DFT results

With GGA-PBEsol, we obtain for hexagonal TiWCo6 intermetallic (P-6m2, No. 187) (remark: without LO-TO splitting) a highest phonon wavenumber at q = 0 (without LO–TO splitting) of 319 1/cm.
Calculations on rocksalt PbSe (-1% uniaxial strain along [001]) with GGA-PBE yield a strain energy of 1.186 meV atom⁻¹ and a uniaxial stress σ (positive in tension) of -1.234 GPa.
Calculations on β-LiAl (Fd-3m, No. 227) with r²SCAN yield an electronic DOS in a window of about ±0.2 eV centered on the Fermi energy of 0.135 states/eV per atom, an isotropically averaged Drude plasma energy of 2.511 eV and a direction-averaged resistivity scaling figure of merit (ρ0λ) of 43.23 10⁻¹⁶ Ω m².
With LDA, we obtain for berndtite (SnS2) (P-3m1, No. 164) (at 6 GPa) a lowest zone-center optical phonon frequency (negative if imaginary) of 221.3 1/cm.
Calculations on cubic TiWRuAl intermetallic (F-43m, No. 216) with PET-MAD-S 1.6 (machine-learned potential) yield a heat of formation of -0.16 eV per atom.
With rev-vdW-DF2, we obtain for graphite (C) (P63/mmc, No. 194) (at 2 GPa) a volume strain εV of -4.013 %.
Calculations on cubic SrH2 (strontium hydride) (Fm-3m, No. 225) with GGA-PBEsol yield a density of 3.054 g/cc, an average nearest-neighbor distance of 2.511 Å, a lattice parameter along the a axis of 5.798 Å and an average distance from the H site to its 4 nearest neighbors of 2.511 Å. In experiments on SrH2 (orthorhombic, Pnma), the density is 3.26 g/cm³.
With PET-OMAD-S (machine-learned potential), we obtain for tetragonal TlCu2Se2 (thallium copper selenide) (I4/mmm, No. 139) (remark: without LO-TO splitting) a highest phonon wavenumber at q = 0 (without LO–TO splitting) of 195 1/cm.
With MACE-MPA-0 (machine-learned potential), we obtain for hexagonal SbI (P63/mmc, No. 194) a heat of formation of 0.21 eV per atom.
With GGA-PBEsol, we obtain for Ti2CGe MAX phase (P63/mmc, No. 194) (at 6 GPa) a volume strain εV of -3.278 %.
Calculations on Na2Te (Fm-3m) (-1% uniaxial strain along [001]) with HSE06@PBE yield a calculated energy band gap of 2.82 eV.
Calculations on tetragonal TiTa2NbGe4 (titanium tantalum niobium germanide) (I-4m2, No. 119) with r²SCAN yield a heat of formation of -0.15 eV per atom.